formula & symmetry & system & theory & result \\
\hline
Bi4S3Se3 & Pmc21, orthorhombic & - & r2SCAN+rVV10 & ρ 7.30 g/cc; E_hull (compound itself excluded from the hull) 11 meV/atom; E_coh 3.19 eV per atom \\
BiCs2Sb & P21/c, monoclinic & - & DFT-HSE06 & calculated direct band gap 0.98 eV; calculated Eg^SOC 0.81 eV \\
BaHPSr & P21/c, monoclinic & - & r2SCAN+rVV10 & magnetic moment 0.0 μB per atom \\
Mg5PdY & Cmcm, orthorhombic & - & DFT-r2SCAN & compression modulus 52 GPa \\
Ba3KNb2O12Zr2 & P-4m2, tetragonal & - & DFT-r2SCAN & volume per atom 14 A^3/atom \\
GeO6Pt2 & Pnnm, orthorhombic & - & QSGW & minimum direct band gap (QSGW) 3.07 eV \\
ReTaV & Imma, orthorhombic & - & DFT-r2SCAN & formation energy -0.3 eV per atom \\
LaMn2Te8Th & P4mm, tetragonal & wavelength: 633, thickness: 10 & r2SCAN+rVV10 & yellowness (b*) -11; chroma C* 11; solar absorptance of a flat surface 55 %; visible light transmission (VLT) at 10 nm film thickness 63 %; hyperbolic window width ΔE 1.31 eV; reflectance contrast between polarisations at 633 nm 6 points \\
AlP5Sc4 & I4/m, tetragonal & - & DFT-r2SCAN & shear modulus of elasticity 65 GPa; Young's modulus E 161 GPa \\
Al4Cu3Si4 & Ibam, orthorhombic & - & DFT-r2SCAN & rms Fermi velocity 6.76 10⁵ m/s; intraband plasma frequency for a-axis polarisation 4.03 eV; plasma energy along the b direction 2.88 eV; c-axis plasma energy ħω_p 5.88 eV \\
B2Nb & R-3m, rhombohedral & - & DFT-r2SCAN & λ⟨ω²⟩ (r2SCAN, with any SOC correction) 329 meV²; logarithmic average phonon frequency ω_log in r2SCAN, including any spin-orbit correction 34.6 meV \\
CoFeP2 & Pmn21, orthorhombic & double counting: fixed, bands: r2scan, kelvin: 600, wavelength: 5000 & r2SCAN+DMFT at 600 K with no U on the anions and a fixed double counting & PM-phase bandgap Eg in the DMFT calculation of optical spectra 0.0 eV; DMFT reflectance at 5000 nm 89 %; absorption coefficient at a wavelength of 5000 nm from dynamical mean-field theory 25.0 per μm; ∫σ_DMFT(ω)dω/∫σ_band(ω)dω for ħω below 0.5 eV 90 %; solar-weighted absorptance of a smooth, flat surface from dynamical mean-field theory 52 %; visible light transmittance of a 10 nm metal film (DMFT) 28 % \\